perovskite BaTiO3 with 3 Nd for Ba and 3 Al for Ti in 8 formula units, one quasi-random cell, stress-free; PBEsol (remark: not checked against measurements); energy relative to 0.625 perovskite BaTiO3 + 0.375 perovskite NdAlO3 206.4 meV per formula unit